First-principles data

Formula	Symmetry	System	Method	D(E) averaged from about 0.4 eV below to about 0.4 eV above E_F [states/eV per atom]
Mg-Ir-Cu compound Mg₂IrCu₃	R3̄m	neutral Mg_Ir center, 24-atom cell	r2SCAN meta-GGA	0.356